Simulation summary

| Compound | Case | Theory | Remark | Length from the attacked P to the double bond's O [Å] | P–H attack distance (target atom to the attacking atom of the molecule) [Å] | r(attacking H···transferred H) [Å] | Double-bond O···transferred H distance [Å] |
|---|---|---|---|---|---|---|---|
| Si<sub>32</sub>P<sub>4</sub>O<sub>74</sub> model of phosphosilicate glass with one phosphorus atom per eight silicon atoms | reaction P=O + H2 → P(H)-OH of one molecule with one P=O bond, at one 1.45 Å bond picked as typical, with the attacked P bonded to O at 1.45, O at 1.57, O at 1.58 and O at 1.58 Å, and the double bond's O to 1 P, in the product | r2SCAN+rVV10 | the glass is a bond-switching model | 1.60 | 1.41 | 2.02 | 0.98 |